Calculated properties

Au [Im-3m]
functional: r2SCAN meta-GGA
DOS within ~0.2 eV of E_F: 0.279 states/eV per atom
mean Fermi speed: 14.41 10⁵ m/s

InGaN₂(10-10) surface [R-3m, No. 166], 5.5 Å film
functional: DFT-LDA
remark: doubtful: it includes the strain energy of another functional's geometry
specific surface energy: 1.37 J/m^2

keatite (SiO2) [P43212], (001) surface, 9.1 Å film
functional: PW91
E_vac − E_VBM: 7.67 eV
experimental value: SiO2 (amorphous): ionisation energy 9.4 eV

GaAs
functional: HSE06@PBE
computed energy band gap: 1.13 eV
experimental value: band gap 1.35 eV (direct)

Bi₄Sb₂Te₉ [C2/m, No. 12], two-dimensional crystal, 1 layer
functional: PBE+D3(BJ)
energy of cleavage: 0.45 J/m^2

HfZr2N3 [C2/m], (010) surface, 9.6 Å film
functional: r2SCAN meta-GGA
remark: doubtful: it includes the strain energy of another functional's geometry
specific surface energy: 2.87 J/m^2

Cs₂BrI(110) surface [P4/mmm, No. 123], 6.2 Å film
functional: r2SCAN meta-GGA
E_vac − E_VBM: 5.40 eV

Mg2ZnO3 [I4/mmm], Li substituting for Mg, under +1.6% of biaxial strain in the (001) plane, 10% Li
functional: DFT (PBEsol)
computed largest spacing between adjacent energy levels near the Fermi level: 2.714 eV
computed energy gap between occupied and unoccupied states: 0.000 eV

VSSe [P6₃mc, No. 186]
functional: PBE+D3(BJ)
ΔH_f: -0.85 eV/atom

LiFeF₄ [Cmmm, No. 65]
functional: DFT (PBE)
remark: not the ground state
Debye temperature from elastic constants: 436.7 K

Mg4SiGe [R-3m], (11-20) surface, 11.2 Å film
functional: DFT (PBEsol)
specific surface energy: 0.89 J/m^2

Sc₂TiSiO₇(010) surface [Cm, No. 8], 4.3 Å film
functional: DFT (PBE)
remark: doubtful: it includes the strain energy of another functional's geometry
specific surface energy: 1.39 J/m^2

HfZrTaSe₆, two-dimensional crystal
functional: DFT (PBE)
DOS within ~0.4 eV of E_F: 0.322 states/eV per atom

RuCuAl [F-43m, No. 216]
functional: DFT (PBEsol)
ΔH_f: 0.25 eV/atom

In₂AlAs₂Sb [P3m1, No. 156]
functional: MS2
remark: doubtful: it includes the strain energy of another functional's geometry
ΔH_f: -0.24 eV/atom

rock-salt InN [Fm-3m, No. 225]
functional: LAK
bulk modulus K: 166 GPa
experimental value: bulk modulus 163 GPa (rock-salt, high-pressure phase, zero-pressure value, energy-dispersive XRD)